At the PBE level, TiC on eleven AlN monolayers on GaN at a strain of +0%, with In located in channel plane 3 (remark: planes in order from the GaN) shows a 2DEG sheet density of 12.1 10¹²/cm², a barrier height (mean) of 2.22 eV, a minimum buckling height of the nitride planes of 0.58 Å, a depth of the two-dimensional electron gas of 5.93 Å and a sub-band splitting of 0.922 eV.